Simulation summary

HSE run on rhombohedral In1 Lu1 O6 Sr3 (R3̄c) finished: calculated band gap = 4.77 eV
HSE run on Cs3Gd2I9 (P63/mmc) finished: calculated band gap = 3.41 eV
HSE run on tetragonal As3 K1 O6 (I4̄) finished: calculated band gap = 5.46 eV
HSE run on hexagonal F9 O6 Rb5 Ti4 (P6₃/mmc) finished: calculated band gap = 4.55 eV
HSE run on monoclinic Ag2 Hg1 S4 Si1 (Pc) finished: calculated band gap = 2.04 eV
HSE run on BaCaHf2O6 (R3) finished: calculated band gap = 5.87 eV
HSE run on cubic CdF₂ finished: calculated band gap = 5.21 eV; vs expt.: band gap = 8.0 eV (cubic fluorite)
r²SCAN run on hexagonal Ge1 Ti2 (P6̄2m) finished: calculated band gap = 0.00 eV
HSE run on SrNdGaO4 (Pna21) (remark: 4f levels left out) finished: calculated band gap = 5.44 eV
HSE run on Ag3ReO4Se (P213) finished: calculated band gap = 1.92 eV
r2SCAN+rVV10 run on K4Hg2PoSe (I41/amd) finished: calculated band gap = 1.92 eV
r²SCAN run on monoclinic B24 Co35 Ga1 Sc1 Y11 (Cm) finished: calculated band gap = 0.00 eV